Computed values

Calculations on MgCu₂GeTe₂Se₂ (Fmm2, orthorhombic) with DFT (LDA) yield an energy of mixing from MgCu2GeSe4 and MgCu2GeTe4 in the I-42m structure of 16.44 meV/atom.